Zn2InBi2 (I4/mmm) was studied in r2SCAN+rVV10, where its nearest neighbours (Zn–Bi) equals 2.82 Å and its nearest neighbours (In–Bi) equals 3.48 Å.
Within r2SCAN+rVV10, K2TlCuCl6 (I4/m) is found to have a nearest neighbours (Cu–Cl) of 2.38 Å, a nearest neighbours (Tl–Cl) of 2.66 Å and a nearest neighbours (K–Cl) of 3.23 Å.
LaTiRh (P4/nmm) was studied in r²SCAN, where its nearest neighbours (Ti–Rh) equals 2.55 Å and its nearest neighbours (La–Rh) equals 2.92 Å.
Within r²SCAN, Chevrel-phase SrMo6Se8 is found to have a nearest neighbours (Mo–Se) of 2.51 Å and a nearest neighbours (Sr–Se) of 2.98 Å.
Mg14FeBi (P-6m2) was studied in r²SCAN, where its nearest neighbours (Mg–Fe) equals 3.04 Å, its nearest neighbours (Mg–Mg) equals 3.06 Å and its nearest neighbours (Mg–Bi) equals 3.16 Å.
KLaMnTe3 (Cmcm) was studied in r2SCAN+rVV10, where its nearest neighbours (Mn–Te) equals 2.70 Å, its nearest neighbours (La–Te) equals 3.21 Å and its nearest neighbours (K–Te) equals 3.55 Å.
Within r2SCAN+rVV10, RbAg2HfCl8 (P-1) is found to have a nearest neighbours (Hf–Cl) of 2.44 Å, a nearest neighbours (Ag–Cl) of 2.45 Å and a nearest neighbours (Rb–Cl) of 3.26 Å.
TbPt2Si2 (I4/mmm) was studied in r²SCAN, where its nearest neighbours (Si–Si) equals 2.33 Å, its nearest neighbours (Pt–Si) equals 2.45 Å and its nearest neighbours (Tb–Si) equals 3.17 Å.